r²SCAN run on ScCuAl (Imma) finished: imaginary part of the interband dielectric function at 0.5 eV = 89, imaginary part of the interband dielectric function at 0.75 eV = 48, imaginary part of the interband dielectric function at 1 eV = 32, imaginary part of the interband dielectric function at 1.25 eV = 26, imaginary part of the interband dielectric function at 1.5 eV = 21, imaginary part of the interband dielectric function at 2 eV = 12
r²SCAN run on La2Pd2Pt (#71) finished: imaginary part of the interband dielectric function at 3 eV = 14, imaginary part of the interband dielectric function at 5 eV = 9.3